Calculated properties

Task: estimate the r²SCAN+rVV10 result for FePb₂Sb (I4/mmm).
Answer: formation energy 0.11 eV/atom

Q: What does r2SCAN give for Ti₃CrC (P4/mmm)?
A: The formation energy is -0.36 eV/atom.

Task: estimate the r²SCAN+rVV10 result for cesium antimony bromide(011̄2) (P3̄m1).
Answer: surface energy 0.19 J/m2

Q: What does r²SCAN+rVV10 give for MgB₂C₂ (Pbcn)?
A: The volume is 9.4 Å³/atom.

Q: What does r2SCAN give for Nb₅Fe₃ (Im3̄m)?
A: The magnetic moment is 0.47 μB/atom.

Task: estimate the r2SCAN result for MnP (P63/mmc).
Answer: shear modulus 70 GPa and Young's modulus 166 GPa

Q: What does r²SCANh give for Zn2HfSnW2O12 (Pnc2)?
A: The formation energy is -2.35 eV/atom.

Q: What does r2SCAN give for ZrRu₂O₆ (P3̄1m)?
A: The magnetic moment is 0.00 μB/atom.

Q: What does r²SCAN fit to orders give for Li₃Mn₄CuP₄ (P4̄2m) (transition: Néel)?
A: The Curie-Weiss temperature by the fit to orders is -2551 K.

Q: What does r2SCAN give for Zr₂Os₃Zn(101̄1) (P6₃/mmc)?
A: The surface energy is 2.39 J/m2.

Task: estimate the r²SCAN+U result for LiCrB₂O₄(OH)₂ (C2/c).
Answer: volume 7.1 Å³/atom

Q: What does r²SCAN+rVV10 give for boron monoselenide (P6₃/mmc) (ISPIN = 1)?
A: The density is 4.59 g/cm³ and the cohesive energy is 4.71 eV/atom.

Task: estimate the HSE06 result for Cs₂MnCl₇ (I4/mmm).
Answer: formation energy -1.36 eV/atom

Task: estimate the r²SCAN+rVV10 result for La₂GeTe₄ (Cmcm).
Answer: theoretical band gap 0.00 eV

Task: estimate the r²SCAN+rVV10 result for Fr₂Nd₂MgCdPo₆(0001) (P3m1).
Answer: surface energy 0.40 J/m2

Q: What does r²SCAN+U give for MnHfN₂ (P3m1)?
A: The magnetic moment is 0.00 μB/atom.

Q: What does r2SCAN give for InRhTiO₅ (P1)?
A: The formation energy is -2.05 eV/atom.

Q: What does r²SCAN+rVV10 give for PdGaS3 (Pnma)?
A: The formation energy is -0.56 eV/atom.

Q: What does r2SCAN give for MnCo₃Ni₄Si₄ (P6₃/mmc)?
A: The magnetic moment is 0.00 μB/atom.

Q: What does r²SCAN+U give for BaMnCrO₆ (P2₁/m)?
A: The volume is 15.2 Å³/atom.

Task: estimate the r²SCAN+rVV10 result for Fe₂AuAs (P2₁/m).
Answer: formation energy 0.05 eV/atom

Q: What does r²SCAN+rVV10 give for LaVP₂ (Cmm2) (remark: the magnetic order is undecided)?
A: The magnetic moment is 0.00 μB/atom.

Q: What does r2SCAN give for calcium selenate (Imma)?
A: The electronic permittivity by r2SCAN is 2.81.

Q: What does r2SCAN give for Y₂BiSe (P6₃/mmc)?
A: The bulk modulus is 68 GPa.

Q: What does r2SCAN give for Zn₂Ga₃MoO₈ (P4₃22)?
A: The volume is 10.6 Å³/atom.

Task: estimate the r2SCAN result for Ti₃Ni₈Zn₅ (Pm3̄m).
Answer: magnetic moment 0.00 μB/atom

Q: What does r²SCAN+rVV10 give for GeSb₂Se₆ (P1)?
A: The theoretical band gap is 0.65 eV.

Q: What does r²SCAN+rVV10 give for the (100) surface of CdIn2GeAs4 (P-42m)?
A: The surface energy is 0.77 J/m2.

Q: What does r2SCAN give for La4O5 (R-3m)?
A: The theoretical band gap is 0.81 eV.

Q: What does r2SCAN give for Li₇AsO₂ (Fd3̄m)?
A: The shear modulus is 37 GPa and the Young's modulus is 92 GPa.

Q: What does r2SCAN give for Zr₂SbAsTe₂ (Pmmn)?
A: The magnetic moment is 0.00 μB/atom.

Task: estimate the r2SCAN result for W₂GeSi₃(001) (Pmma).
Answer: surface energy 1.89 J/m2